Computed values

TPSS run on AgSc2Sn in Fm-3m, No. 225 finished: electronic density of states near the Fermi level (within about 0.2 eV) = 1.100 states/eV per atom, ⟨vF⟩ = 1.864 10⁵ m/s